Computed values

r2SCAN meta-GGA run on Mn3Fe2NiAl6 [Cmmm] (remark: doubtful) finished: formation energy = -0.3 eV per atom
DFT (PBEsol) run on Ag2GeS2Se [Cmc21] finished: formation energy = -0.2 eV per atom
r2SCAN meta-GGA run on FeAu2Cu [P4/mmm] finished: formation energy = 0.0 eV per atom
r2SCAN+rVV10 run on ordered ScAl0.5In0.5O3 [P21/c] finished: formation energy = -3.2 eV per atom
DFT-LDA run on TaMnRh2 [P4/mmm] (remark: doubtful: it includes the strain energy of another functional's geometry) finished: formation energy = -0.4 eV per atom
TM run on NbNiB4 [Cmmm] (remark: doubtful: it includes the strain energy of another functional's geometry) finished: formation energy = -0.4 eV per atom
PET-MAD-S 1.6 (machine-learned potential) run on ordered MgTe0.25S0.75 [P-43m] finished: formation energy = -1.5 eV per atom
mBEEF run on Y3PdZn2 [P4/mmm] finished: formation energy = -0.6 eV per atom
HSE06 hybrid DFT run on MgNbRh2 [P4/mmm] (remark: doubtful: it includes the strain energy of another functional's geometry) finished: formation energy = -0.6 eV per atom
HSE06 hybrid DFT run on Al4P3Bi [R3m] (remark: doubtful: it includes the strain energy of another functional's geometry) finished: formation energy = -0.5 eV per atom
optPBE-vdW run on ordered Pt2Pd2Mg0.5Cd0.5 [C2/m] finished: formation energy = -0.3 eV per atom
LAK run on HfSi [Cmcm] (remark: doubtful: it includes the strain energy of another functional's geometry) finished: formation energy = -0.8 eV per atom; vs experiment: HfSi (Pnma): formation enthalpy -142 kJ/mol (298 K)